First-principles data

Ni on Ga's site at the perfect screw dislocation in GaAs (F-43m) (Burgers vector 1/2⟨110⟩, line along ⟨110⟩, core structure: glide set, reconstructed with a double period, one defect per 16.0 Å of line) was studied in r2SCAN meta-GGA (remark: this method missed its lab check in Si), where its binding energy to the dislocation (positive if they attract, Fermi level 0.14 eV above the valence band) equals 0.53 eV and its binding energy to the dislocation (positive if they attract, Fermi level 0.79 eV above the valence band) equals 0.54 eV.

Within PBEsol on HSE06 geometries, a pair made of a monovacancy and a magnesium substitutional in cubic diamond (carbon) (charge -3, spin 1/2, about Ci symmetry, nucleus: C with 3 C at 1.49 to 1.51 Å and 1 Mg at 2.07 Å, with the most spin, mean of 2 alike) (remark: not a gapped ground state in this method) is found to have an isotropic ¹³C hyperfine coupling a of 53.0 MHz, an axial ¹³C hyperfine coupling b (A∥ = a + 2b) of 17.2 MHz and a net spin on the atom (in its Voronoi cell) of 0.154 electrons.

Within HSE06-D3//r2SCAN+rVV10, Zr(NEtMe)4 adsorbed on bare InP(110) (adsorbed as the whole molecule, 0.51 per square nanometre) (remark: the same calculation in r2SCAN+rVV10 missed its lab check) is found to have an adsorption energy (negative if bound) of -2.42 eV.

Within rev-vdW-DF2//r2SCAN+rVV10, the ligand transfer F* + AlCl(CH3)2 → CH3* + AlFCl(CH3), which hands CH3 to a top Sc atom (originally bonded to 6 F) on six-coordinated surface site of ScF3(100) (periodic surface cell, 1.62 nm² in area) (remark: not checked against measurements) is found to have an energy of the most strongly bound state found (relative to the separated reactants) of -2.09 eV and a reaction energy (from the most strongly bound state found to the separated products) of 2.80 eV.

Within r2SCAN+rVV10 on r2SCAN geometries, an additional Sc atom in organosilicate glass (SiCOH) containing one CH3 group for every three Si (in the 0 charge state, mean over the most stable site of each cell) (remark: not checked against measurements; the glass is a bond-switching model) is found to have a solution energy (against bulk Sc) of 0.92 eV and a solution energy (against a free Sc atom) of -3.28 eV.

Within HSE06 hybrid DFT, a Si vacancy near the interface of Si2N2O on Si(001) (2.1 Å into the Si from interface 2, at a site bonded to 4 Si, Fermi level at the VBM of Si, against Si) (remark: one site in one model; not checked against measurements) is found to have a formation energy (charge +2) of 1.86 eV, a formation energy (charge +1) of 1.66 eV, a formation energy (charge 0) of 1.84 eV and a formation energy (charge -1) of 2.98 eV.

Within optB88-vdW on rev-vdW-DF2 geometries, an ordered monolayer of the thiol C6H6S (R-SH → RS* + H*, R = phenyl, H* on a surface anion) on bare RuO2(110) (3.4 molecules per nm², 2 per cell) (remark: not checked against measurements; r2SCAN+rVV10's magnetism here may be an artefact; without spin, though the layer may be magnetic) is found to have a reaction energy per molecule (from the uncoated surface and the gas, negative if favourable) of -2.42 eV.

the reaction CoO(Cp)* → Co(Cp)* + O* on Co(0001) was studied in optB88-vdW//rev-vdW-DF2 (remark: the same calculation in rev-vdW-DF2 missed its lab check), where its activation barrier from the adsorbed reactant equals 0.43 eV.